| compound | space group | system | theory | result | observed |
|---|---|---|---|---|---|
| hexagonal BN | P63/mmc | - | PBEsol | calculated band gap Eg 3.52 eV | band gap = 6.1 eV (h-BN) |
| cubic TiCoAl2 intermetallic | Fm-3m | - | r2SCAN | mean atomic volume 13.7 Å3/atom | - |
| YInAl2As4 | P4/mmm | - | LAK | electronic density of states near the Fermi level (within about 0.2 eV) 0.303 states/eV per atom | - |
| rhombohedral ordered AlAs0.5Sb0.5 | R3m | +0.75% equibiaxial strain in (0001) | PBE | a 4.261 Å; c lattice constant 20.70 Å; crystal density 3.837 g cm⁻³; avg. NN distance rNN 2.549 Å; minimum first-shell distance around Sb 2.647 Å; maximum distance from Sb to its first-shell neighbors 2.691 Å | - |